rhombohedral Cd3S2Se (R3m) | hybrid DFT (HSE06) | calculated minimum vertical band gap: 1.726 eV | hole effective mass mh* harmonically averaged over directions: 0.380 m0